{"formula": "Sr3OS2", "sg": "P-3m1", "xc": "SevenNet-l3i5 (machine-learned potential)", "heat of formation [eV atom⁻¹]": -2.25}